Simulation summary

Task: estimate the r2SCAN meta-GGA result for CaTiF6 (R-3).
Answer: shortest Ti–F bond length 1.87 Å and shortest Ca–F bond length 2.25 Å

Task: estimate the HSE06 hybrid DFT result for Cs3KCu2F9 (P-3m1).
Answer: computed lowest direct bandgap 0.92 eV

Q: What does r2SCAN meta-GGA give for Mg3Pd (Pnma)?
A: The colour parameter L* is 93, the CIE 1976 a* coordinate is -1, the CIELAB b* is 3 and the C*ab is 3.

Q: What does HSE06 hybrid DFT give for ordered Mg0.5Zn0.5Se (P3m1)?
A: The computed lowest direct bandgap is 2.33 eV, the computed Eg (with SOC) is 2.19 eV and the computed Eg^dir (with SOC) is 2.19 eV.

Q: What does r2SCAN meta-GGA give for Ca3Ga2Sn2 (C2/m)?
A: The real part of the dielectric function at 633 nm is 3.6 and the imaginary permittivity ε″ at 633 nm is 17.

Q: What does r2SCAN meta-GGA give for URu6P4 (P-6m2)?
A: The absorption cross section per particle volume (C_abs/V) for a small sphere immersed in water, 400 to 700 nm is 9.9 μm²/μm³ and the absorption cross section per particle volume (C_abs/V) for a small sphere immersed in water, 700 to 1350 nm is 3.7 μm²/μm³.

Task: estimate the r²SCAN+rVV10 result for YPSe3S (P-1).
Answer: electron effective mass at 19° from the a axis 0.56 m_0, electron effective mass at 17° from the normal to the ac plane 0.83 m_0 and effective electron mass at 20° to the c direction 2.3 m_0

Q: What does r2SCAN meta-GGA give for Pt2HfSi (Cmcm)?
A: The reflectivity at 450 nm is 51 %, the reflectivity at 550 nm is 51 %, the reflectivity at 633 nm is 47 % and the reflectivity at 650 nm is 47 %.

Task: estimate the r2SCAN meta-GGA result for ScCoRuAl (F-43m).
Answer: reflectivity at 450 nm 40 %, reflectivity at 550 nm 45 %, reflectivity at 633 nm 48 % and reflectivity at 650 nm 55 %

Q: What does r2SCAN meta-GGA give for Cu2AuGaS4 (I-42m)?
A: The shortest Cu–S bond length is 2.27 Å, the shortest Ga–S bond length is 2.29 Å and the shortest Au–S bond length is 2.44 Å.

Q: What does r²SCAN+rVV10 give for Sr4GeBr4 (C2/m)?
A: The average Bader volume of Sr is 21.1 Å^3, the average Bader volume of Ge is 49.7 Å^3 and the average Bader volume of Br is 44.3 Å^3.

Q: What does r²SCAN+rVV10 give for CsRb2NbTe4 (I-42m)?
A: The mean atomic volume is 43.3 Å^3/atom.